DFT results

Formula; Symmetry; Functional; Remark; Result
tetragonal Al1 In1 N4 Y2; I-4; revTPSS; doubtful; hole effective mass mh* harmonically averaged over directions 2.095 mₑ
monoclinic Cs1 I4 K2 Rb1; P2/m; TPSS; -; hole effective mass mh* harmonically averaged over directions 1.230 mₑ
orthorhombic Ge1 Si9; Imm2; r2SCAN; -; "hole effective mass mh* harmonically averaged over directions 0.210 mₑ; G_VRH 68.20 GPa; Young's modulus (Voigt–Reuss–Hill average) 165.1 GPa; ν (Hill average) 0.210; empirically predicted hardness HV 10.30 GPa"
rhombohedral Al1 Bi3 S6; R3m; LDA; -; hole effective mass mh* harmonically averaged over directions 1.098 mₑ